First-principles data

r2SCAN + Landauer transport predicts that O solute at the Σ9 (221)[1-10] STGB in bcc Mo (interstitial occupancy, solute areal density of 1.12×10¹⁴ cm⁻²) (remark: this method missed its lab check on pure metals' clean boundaries; may not be converged) has an additional specific resistance due to the solute of 0.006 fΩ m², a specific resistance of 0.900 fΩ m², an average probability of electron reflection of 51.8 % and a ballistic Landauer conductance per unit area of 0.5763 ×10¹⁵ S/m². LAK + Landauer transport gives Ni on the Ru site at the Σ3 (111)[1-10] symmetric tilt grain boundary of CsCl-type RuAl (boundary loaded with 6.49 solute atoms per nm²) (remark: the same calculation in r2SCAN missed its lab check on pure metals' clean boundaries; the solute hardly binds there; the solute's site lies off the boundary plane; may not be converged) an additional specific resistance due to the solute of -0.59 fΩ m², a specific resistance of 0.935 fΩ m², an average probability of electron reflection of 56.5 % and a ballistic Landauer conductance per unit area of 0.6045 ×10¹⁵ S/m². PBEsol + Landauer transport gives Cl at the Σ11 (113)[1-10] symmetric tilt grain boundary in fcc Rh (dopant on Rh site, 2.78 dopant atoms/nm²) (remark: the same calculation in r2SCAN missed its lab check on pure metals' clean boundaries) an additional specific resistance due to the solute of 0.129 fΩ m², a specific resistance of 0.330 fΩ m², an average probability of electron reflection of 43.6 % and a ballistic Landauer conductance per unit area of 1.322 ×10¹⁵ S/m². PBEsol + Landauer transport gives Al at the Σ9 (221)[1-10] symmetric tilt grain boundary in fcc Ir (substituting for Ir, 4.51 solute atoms per nm²) (remark: the same calculation in r2SCAN missed its lab check on pure metals' clean boundaries; may not be converged) an additional specific resistance due to the solute of 0.326 fΩ m², a specific resistance of 0.936 fΩ m², an average probability of electron reflection of 64.9 % and a ballistic Landauer conductance per unit area of 0.6932 ×10¹⁵ S/m². PBEsol + Landauer transport predicts that Ti substituting for Al at the Σ3 (111)[1-10] symmetric tilt grain boundary in CsCl-type NiAl (7.04 solute atoms per nm²) (remark: the same calculation in r2SCAN missed its lab check on pure metals' clean boundaries; may not be converged) has an additional specific resistance due to the solute of 0.625 fΩ m², a specific resistance of 1.30 fΩ m², an average probability of electron reflection of 58.6 % and a ballistic Landauer conductance per unit area of 0.4490 ×10¹⁵ S/m². r2SCAN + Landauer transport gives C at the [0001]-tilt Σ7 (21-30) symmetric grain boundary in hcp Ru (interstitial occupancy, solute areal density of 1.64×10¹⁴ cm⁻²) (remark: this method missed its lab check on pure metals' clean boundaries; may not be converged) an additional specific resistance due to the solute of 0.068 fΩ m², a specific resistance of 0.644 fΩ m², an average probability of electron reflection of 48.6 % and a ballistic Landauer conductance per unit area of 0.7545 ×10¹⁵ S/m². PBEsol + Landauer transport gives Co substituting for Si at the Σ5 (310)[001] symmetric tilt grain boundary in fluorite CoSi2 (1.12 solute atoms per nm²) (remark: the same calculation in r2SCAN missed its lab check on pure metals' clean boundaries; a lower structure may exist; may not be converged) an additional specific resistance due to the solute of 0.030 fΩ m², a specific resistance of 2.25 fΩ m², an average probability of electron reflection of 64.6 % and a ballistic Landauer conductance per unit area of 0.2864 ×10¹⁵ S/m². LAK + Landauer transport gives Al at the Σ3 (111)[1-10] symmetric tilt grain boundary (coherent twin) in fcc Cu (substituting for Cu, 6.02 solute atoms per nm²) (remark: the same calculation in r2SCAN missed its lab check on pure metals' clean boundaries; the solute hardly binds there; the solute's site lies off the boundary plane; may not be converged) an additional specific resistance due to the solute of 0.0732 fΩ m², a specific resistance of 0.0989 fΩ m², an average probability of electron reflection of 9.93 % and a ballistic Landauer conductance per unit area of 1.004 ×10¹⁵ S/m². PBEsol + Landauer transport gives Cl substituting for Sc at the Σ11 (113)[1-10] symmetric tilt grain boundary in L12 Al3Sc (1.81 solute atoms per nm²) (remark: the same calculation in r2SCAN missed its lab check on pure metals' clean boundaries; may not be converged) an additional specific resistance due to the solute of 0.090 fΩ m², a specific resistance of 1.80 fΩ m², an average probability of electron reflection of 50.9 % and a ballistic Landauer conductance per unit area of 0.2825 ×10¹⁵ S/m². LAK + Landauer transport predicts that C at the asymmetric 31° grain boundary (-5 -3 4)/(-3 2 1) in θ-CuAl2 (lowest-energy structure located, 5.44 solutes per nm²) (remark: the same calculation in r2SCAN missed its lab check on pure metals' clean boundaries; the solute changed the boundary's structure; a lower structure may exist) has an additional specific resistance due to the solute of 0.376 fΩ m², a specific resistance of 1.41 fΩ m², a mean reflection coefficient for electrons arriving from the (-5 -3 4) grain of 57.4 %, a mean reflection coefficient for electrons arriving from the (-3 2 1) grain of 56.0 % and a ballistic Landauer conductance per unit area of 0.4022 ×10¹⁵ S/m². LAK + Landauer transport gives substitutional W on the Mo site at the (112)[1-10] symmetric tilt grain boundary of C11b MoSi2 (boundary loaded with 1.22 solute atoms per nm²) (remark: the same calculation in r2SCAN missed its lab check on pure metals' clean boundaries; the solute hardly binds there; the solute's site lies off the boundary plane; may not be converged; sensitive to the cell, as the crystal has few channels) an additional specific resistance due to the solute of 0.1 fΩ m², a specific resistance of 16.4 fΩ m², an average probability of electron reflection of 65.7 % and a ballistic Landauer conductance per unit area of 0.03992 ×10¹⁵ S/m².